We ran r2SCAN on MgIn2Ga9 in P4/mmm and found that its DOS within ~0.4 eV of EF is 0.348 states/eV per atom.
We ran HSE06 on the neutral V_S defect (site 2 of 4) in ZrWMo2S8 in P-6m2, hexagonal (simulation box of 36 atoms) and found that its DOS within ~0.4 eV of EF is 0.109 states/eV per atom.
We ran PBEsol on Ag4Sn2Se5 in R-3m, rhombohedral and found that its DOS within ~0.4 eV of EF is 0.438 states/eV per atom, its GH is 11.05 GPa, its VRH-averaged elastic modulus E is 31.21 GPa, its C11 is 72.56 GPa, its C12 is 51.30 GPa and its C13 is 49.95 GPa.
When the Pt_Ir defect in MgMoIr2 in P4/mmm, tetragonal (1 of 16 replaced) is calculated with r2SCAN, the DOS within ~0.4 eV of EF is 0.513 states/eV per atom.
We ran HSE06 on Sb substituting for Sn (11-fold site) in LaRhSn5 in P4/mmm (1 in 20) (remark: doubtful: the cells may differ in a second way, such as a distortion that only some of them made, so their differences needn't come from the stated change) and found that its DOS within ~0.4 eV of EF is 0.356 states/eV per atom.
We ran r2SCAN-L on V3MnIr4 in Cmmm, orthorhombic (remark: doubtful) and found that its DOS within ~0.4 eV of EF is 0.782 states/eV per atom, its spin polarization ratio near the Fermi energy is -12.51 % and its maximum spin magnetic moment on a single atom is 2.366 μ_B.
When a neutral Al vacancy in PtNi3Al4 in I4/mmm (32-atom cell) is calculated with SG4, the DOS within ~0.4 eV of EF is 0.471 states/eV per atom.
When the Pd_Nb defect in L12 NbRu3 in Pm-3m, cubic (1 of 8 replaced) is calculated with r2SCAN+rVV10, the DOS within ~0.4 eV of EF is 1.042 states/eV per atom.
When TaW3Se6Te2 in P3m1, trigonal is calculated with HSE06+D3(BJ), the DOS within ~0.4 eV of EF is 0.200 states/eV per atom.
We ran PBEsol on the neutral V_O defect (2-fold site) in RuAgO3 in Pmmm, orthorhombic (simulation box of 30 atoms) and found that its DOS within ~0.4 eV of EF is 0.630 states/eV per atom.
When the neutral V_Al defect in Ni6AlTe2 in Cm, monoclinic (simulation box of 36 atoms) is calculated with HSE06, the DOS within ~0.4 eV of EF is 0.504 states/eV per atom.
When a neutral Zr vacancy (17-fold site) in Zr5Sn3S in P63/mcm (36-atom cell) is calculated with OFR2, the DOS within ~0.4 eV of EF is 0.511 states/eV per atom.
We ran TM on In substituting for Au in Mg3Au in P63cm (1 in 6) and found that its DOS within ~0.4 eV of EF is 0.291 states/eV per atom.
We ran vdW-DF-C09 on pyrite iridium oxide and found that its DOS within ~0.4 eV of EF is 0.621 states/eV per atom.
We ran r2SCAN on HfV8W3 in P3m1 and found that its DOS within ~0.4 eV of EF is 0.643 states/eV per atom.
When CaLaNi4In2 in Pmm2, orthorhombic is calculated with HSE06, the DOS within ~0.4 eV of EF is 0.494 states/eV per atom.
When Pb substituting for Ca in CaYSe2 in P4/mmm (1 in 8) is calculated with rev-vdW-DF2, the DOS within ~0.4 eV of EF is 0.324 states/eV per atom.
We ran WC on SrCa2Cu9 in C2/m and found that its DOS within ~0.4 eV of EF is 0.428 states/eV per atom.
When Y8SbB18 in C2/c, monoclinic (dopants far apart) is calculated with r2SCAN, the DOS within ~0.4 eV of EF is 0.248 states/eV per atom.
When the Ca_La defect (next to 8 Ge and 4 Pt) in La2PtGe3 in Pmm2, orthorhombic (1 of 8 replaced) is calculated with WC, the DOS within ~0.4 eV of EF is 0.460 states/eV per atom.
When the In_Sn defect in Mn2AgSnSe4 in I-42m, tetragonal (1 of 4 replaced) is calculated with PBEsol, the DOS within ~0.4 eV of EF is 0.247 states/eV per atom, the total spin moment ms of the cell is 0.000 μ_B and the maximum spin magnetic moment on a single atom is 3.918 μ_B.
We ran r2SCAN on the La_Ti defect in Ti3Ni4 in R-3, rhombohedral (1 of 12 replaced) and found that its DOS within ~0.4 eV of EF is 0.720 states/eV per atom.
When Ag2TeSe4 in Pbam, orthorhombic is calculated with HSE06, the DOS within ~0.4 eV of EF is 0.356 states/eV per atom.
We ran r2SCAN+rVV10 on a neutral Co-on-Ir antisite in Ta4IrCo in P4/mcc (24-atom cell) and found that its DOS within ~0.4 eV of EF is 0.842 states/eV per atom.